Computed values

surface formed by adsorbing HCl on bare rutile TiO₂(110) at an areal density of 2.6 nm⁻², reaction HCl(g) → HCl(surface, split or whole), cell area 1.15 nm² by rev-vdW-DF2//r2SCAN+rVV10 (remark: not checked against measurements; sensitive to the slab's thickness) → mean reaction energy (from zero up to this coverage) -1.19 eV, mean reaction energy (from 1.7 per nm² up to this coverage) -1.00 eV
bare Al(110) following bromine adsorption, 4.4 × 10¹⁴ cm⁻² Br added, reaction HBr(g) → Br(surface) + 1/2 H2(g), cell area 0.90 nm² by r2SCAN+rVV10 (remark: this method missed its lab check) → mean reaction energy (from zero up to this coverage) -1.66 eV
AlN(10-10), with one NH2 on each top Al and one H on each top N, after replacing 4.3 NH2 per nm² by Cl, reaction NH2(surface) + HCl(g) → Cl(surface) + NH3(g), cell area 0.93 nm² by rev-vdW-DF2//r2SCAN+rVV10 (remark: not checked against measurements) → mean reaction energy (from zero up to this coverage) -0.94 eV, mean reaction energy (from 2.2 per nm² up to this coverage) -0.89 eV
F/InP(110) with 12.2 F atoms nm⁻² adsorbed on the originally clean surface, reaction HF(g) → F(surface) + 1/2 H2(g), cell area 1.47 nm² by HSE06//r2SCAN+rVV10 (remark: r2SCAN+rVV10 missed its lab check on metals; a rebuilt layer, which a real surface needn't reach) → mean reaction energy (from zero up to this coverage) -0.44 eV
O-covered Ge(100) at 1.6 O atoms/nm², starting from the clean p(2×2) buckled-dimer surface, reaction 1/2 O2(g) → O(surface), cell area 1.28 nm² by RPBE//r2SCAN+rVV10 (remark: r2SCAN+rVV10 missed its lab check on metals; a rebuilt layer, which a real surface needn't reach) → mean reaction energy (from zero up to this coverage) -2.02 eV, mean reaction energy (from 0.8 per nm² up to this coverage) -1.97 eV
rearranged bare monoclinic HfO₂(001) after replacement of 5.7 O/nm² with 2 F each, reaction O(surface) + F2(g) → 2 F(surface) + 1/2 O2(g), cell area 1.05 nm² by rev-vdW-DF2//r2SCAN+rVV10 (remark: not checked against measurements) → mean reaction energy (from zero up to this coverage) -5.17 eV
bare Cu(110) following sulfur adsorption, 16.7 × 10¹⁴ cm⁻² S added, reaction 1/2 S2(g) → S(surface), cell area 0.72 nm² by RPBE//r2SCAN+rVV10 (remark: r2SCAN+rVV10 missed its lab check; a rebuilt layer, which a real surface needn't reach) → mean reaction energy (from zero up to this coverage) -1.10 eV, mean reaction energy (from 11.2 per nm² up to this coverage) -0.83 eV
hydroxylated wurtzite ZnO(0001), with 5.6 bridging OH per nm², after replacing 5.5 OH per nm² by Br, reaction OH(surface) + HBr(g) → Br(surface) + H2O(g), 1.08 nm² cell by RPBE//r2SCAN+rVV10 (remark: not checked against measurements; the polar slab has an unscreened field) → mean reaction energy (from zero up to this coverage) -1.03 eV, mean reaction energy (from 3.7 per nm² up to this coverage) -0.73 eV
N/RuAl(110) with 4.0 N atoms nm⁻² adsorbed on the originally clean surface, reaction N(g) → N(surface), cell area 1.00 nm² by RPBE//r2SCAN+rVV10 (remark: r2SCAN+rVV10 missed its lab check; r2SCAN+rVV10's magnetism here may be an artefact) → mean reaction energy (from zero up to this coverage) -5.40 eV
hydroxylated β-Ga2O3(010), with 5.8 terminal OH and 5.8 bridging OH per nm², after replacing 11.6 OH per nm² by Br, reaction OH(surface) + 1/2 Br2(g) → Br(surface) + 1/2 O2(g) + 1/2 H2(g), 1.37 nm² cell by r2SCAN+rVV10 (remark: not checked against measurements; a rebuilt layer, which a real surface needn't reach) → mean reaction energy (from zero up to this coverage) 1.91 eV
initially bare a-Al₂O₃ after replacement of 7.2 O/nm² with Cl (2 Cl per O replaced), reaction O(surface) + Cl2(g) → 2 Cl(surface) + 1/2 O2(g), cell area 1.11 nm² by rev-vdW-DF2//r2SCAN+rVV10 (remark: not checked against measurements; a rebuilt layer, which a real surface needn't reach; one patch of a glass that a learned potential made) → mean reaction energy (from zero up to this coverage) 0.11 eV
Si(111), with one H on each top Si atom, after replacing 5.2 H per nm² by Br, reaction H(surface) + 1/2 Br2(g) → Br(surface) + 1/2 H2(g), 1.15 nm² cell by rev-vdW-DF2//r2SCAN+rVV10 (remark: r2SCAN+rVV10 missed its lab check on metals) → mean reaction energy (from zero up to this coverage) -1.33 eV